Calculated properties

## monoclinic HfO2 [P2_1/c], N interstitial defect, defect charge +1, C1 point symmetry
HSE06 at r²SCAN's lattice results
shortest N–O bond length at the defect: 1.437 Å